* Mg4Sc4ZnCu (space group Cmmm): r²SCAN+rVV10 (remark: doubtful: it includes the strain energy of another functional's geometry) E_form -0.2 eV atom⁻¹
* Mg-Ta-Sn compound MgTa2Sn (space group P4/mmm): PET-MAD-S 1.6 (machine-learned potential) E_form 0.1 eV atom⁻¹
* ScInN2 (scandium indium nitride) (space group Pmmn): rev-vdW-DF2 (remark: doubtful: it includes the strain energy of another functional's geometry) E_form -1.0 eV atom⁻¹
* In5GaP2Bi4 (space group C2): hybrid DFT (HSE06) E_form -0.1 eV atom⁻¹
* Sn3AsO4F3 (space group R3): WC E_form -1.6 eV atom⁻¹
* Ir3Ge (iridium germanide) (space group I4/mcm): DFT (r2SCAN) E_form -0.1 eV atom⁻¹
* SrCa2Mg6Sb6 (space group P-31m): vdW-DF2 E_form -0.8 eV atom⁻¹
* KHBr2 (space group C2/c): r²SCAN+D3(BJ)-ATM E_form -1.2 eV atom⁻¹
* MgBeGe2P4 (space group I-4): DFT-LDA E_form -0.2 eV atom⁻¹
* Sc-Rh-Zn-Cd compound ScRhZn2Cd2 (space group Imm2): PET-OMAD-S (machine-learned potential) E_form -0.2 eV atom⁻¹
* Y-Rh-Ag compound Y3Rh2Ag (space group P4/mmm): MACE-MPA-0 (machine-learned potential) E_form -0.7 eV atom⁻¹
* quaternary Heusler CrFeCoGe: DFT (r2SCAN) E_form 0.1 eV atom⁻¹